DFT results

With PBE0-D3(BJ)//ωB97X-D3(BJ), we obtain for gaseous Mn(EtCp) (name: (ethylcyclopentadienyl)manganese) (remark: not checked against measurements) a vertical electron affinity EA_v of 0.32 eV, an electron affinity (adiabatic) of 0.55 eV and a first VDE of the corresponding monoanion of 1.03 eV. With ωB97M-V//ωB97X-D3(BJ), we obtain for gaseous IrCp(OH2) (name: aqua(cyclopentadienyl)iridium) (remark: not checked against measurements; a ground state's spin is unsure; spin-contaminated) a vertical electron affinity EA_v of 0.20 eV. With PBE0-D3(BJ)//ωB97X-D3(BJ), we obtain for gaseous Ir(CO) (name: carbonyliridium) (remark: not checked against measurements; includes a large, rough spin-orbit shift) a vertical electron affinity EA_v of 1.05 eV, an electron affinity (adiabatic) of 1.19 eV and a first VDE of the corresponding monoanion of 1.24 eV. With PBE0-D3(BJ)//ωB97X-D3(BJ), we obtain for gaseous TaCl4I (name: tetrachloroiodotantalum) (remark: not checked against measurements; probably a little low, as the bonds to iodine come out too short) a vertical electron affinity EA_v of 2.36 eV and a first VDE of the corresponding monoanion of 2.89 eV. Calculations on gaseous PhCHO (name: benzaldehyde) with PBE0-D3(BJ)//ωB97X-D3(BJ) (remark: not checked against measurements) yield a vertical electron affinity EA_v of 0.24 eV and a first VDE of the corresponding monoanion of 0.70 eV. With ωB97M-V//ωB97X-D3(BJ), we obtain for gaseous WCl5(NEtMe) (name: pentachloro(ethylmethylamido)tungsten) (remark: not checked against measurements; far from the other functionals) a vertical electron affinity EA_v of 3.68 eV, an electron affinity (adiabatic) of 3.91 eV and a first VDE of the corresponding monoanion of 4.07 eV. With r²SCAN-D4//ωB97X-D3(BJ), we obtain for gaseous RuI(CO)4 (name: tetracarbonyliodoruthenium) (remark: not checked against measurements; probably a little low, as the bonds to iodine come out too short) a vertical electron affinity EA_v of 2.31 eV and a first VDE of the corresponding monoanion of 3.22 eV. With B2GP-PLYP-D3(BJ)//ωB97X-D3(BJ), we obtain for gaseous [GaI3]2 (name: gallium triiodide dimer) (remark: not checked against measurements; probably a little low, as the bonds to iodine come out too short) a vertical electron affinity EA_v of 1.63 eV and a VDE of the rearranged anion of 4.22 eV. With CCSD(T)//ωB97X-D3(BJ), we obtain for gaseous GeI2 (name: diiodogermylene) (remark: not checked against measurements; probably a little low, as the bonds to iodine come out too short) a vertical electron affinity EA_v of 1.62 eV and a first VDE of the corresponding monoanion of 1.94 eV. Calculations on gaseous Cu(OH)(Me-amd) (name: (N,N'-dimethylacetamidinato)(hydroxo)copper) with ωB97M-V//ωB97X-D3(BJ) (remark: not checked against measurements; the double hybrid and the other functionals disagree) yield a vertical electron affinity EA_v of 0.89 eV and an adiabatic electron affinity including structural rearrangement of the anion of 2.10 eV. Calculations on gaseous BClBr2 (name: dibromochloroborane) with ωB97M-V//ωB97X-D3(BJ) (remark: not checked against measurements) yield a vertical electron affinity EA_v of 0.10 eV, an electron affinity (adiabatic) of 0.67 eV and a first VDE of the corresponding monoanion of 1.77 eV. With ωB97M-V//ωB97X-D3(BJ), we obtain for gaseous RuH(CO) (name: carbonylhydridoruthenium) (remark: not checked against measurements; spin-contaminated) a vertical electron affinity EA_v of 0.65 eV. With CCSD(T)//ωB97X-D3(BJ), we obtain for gaseous GeFI3 (name: fluorotriiodogermane) (remark: not checked against measurements; probably a little low, as the bonds to iodine come out too short) a vertical electron affinity EA_v of 1.36 eV and a first VDE of the corresponding monoanion of 3.00 eV. With ωB97M-V//ωB97X-D3(BJ), we obtain for gaseous MnBr(CO)4 (name: bromotetracarbonylmanganese) (remark: not checked against measurements) a vertical electron affinity EA_v of 1.88 eV, an electron affinity (adiabatic) of 2.18 eV and a first VDE of the corresponding monoanion of 2.48 eV. With CCSD(T)//ωB97X-D3(BJ), we obtain for gaseous NH (name: imidogen) (remark: not checked against measurements) a vertical electron affinity EA_v of 0.30 eV, an electron affinity (adiabatic) of 0.31 eV and a first VDE of the corresponding monoanion of 0.30 eV. With ωB97M-V//ωB97X-D3(BJ), we obtain for gaseous Mn(CO)2 (name: dicarbonylmanganese) (remark: not checked against measurements; spin-contaminated) a vertical electron affinity EA_v of 0.53 eV. Calculations on gaseous Cr(CO)5 (name: pentacarbonylchromium) with r²SCAN-D4//ωB97X-D3(BJ) (remark: not checked against measurements; the double hybrid and the other functionals disagree) yield a vertical electron affinity EA_v of 2.05 eV. With PBE0-D3(BJ)//ωB97X-D3(BJ), we obtain for gaseous MoI (name: molybdenum monoiodide) (remark: not checked against measurements; probably a little low, as the bonds to iodine come out too short) a vertical electron affinity EA_v of 1.21 eV and a first VDE of the corresponding monoanion of 1.47 eV. With B2GP-PLYP-D3(BJ)//ωB97X-D3(BJ), we obtain for gaseous SiH3SiH (name: silylsilylene) (remark: not checked against measurements) a vertical electron affinity EA_v of 1.44 eV, an electron affinity (adiabatic) of 1.57 eV and a first VDE of the corresponding monoanion of 1.66 eV. With ωB97M-V//ωB97X-D3(BJ), we obtain for gaseous Ir(N2) (name: (dinitrogen)iridium) (remark: not checked against measurements; unsure, as CCSD(T) disagrees; spin-contaminated) a vertical electron affinity EA_v of 0.72 eV. Calculations on gaseous IO2 (name: iodine dioxide) with ωB97M-V//ωB97X-D3(BJ) (remark: not checked against measurements) yield a vertical electron affinity EA_v of 2.43 eV, an electron affinity (adiabatic) of 2.63 eV and a first VDE of the corresponding monoanion of 2.72 eV. With ωB97M-V//ωB97X-D3(BJ), we obtain for gaseous InFI (name: fluoroiodoindium) (remark: not checked against measurements; probably a little low, as the bonds to iodine come out too short) a vertical electron affinity EA_v of 2.65 eV and a first VDE of the corresponding monoanion of 3.47 eV. With r²SCAN-D4//ωB97X-D3(BJ), we obtain for gaseous LaF3 (name: lanthanum trifluoride) (remark: not checked against measurements) a vertical electron affinity EA_v of 0.78 eV, an electron affinity (adiabatic) of 0.83 eV and a first VDE of the corresponding monoanion of 1.01 eV. With ωB97M-V//ωB97X-D3(BJ), we obtain for gaseous CCl2BrI (name: bromodichloroiodomethane) (remark: not checked against measurements) a vertical electron affinity EA_v of 0.68 eV, an electron affinity (adiabatic) of 1.76 eV and a first VDE of the corresponding monoanion of 2.83 eV.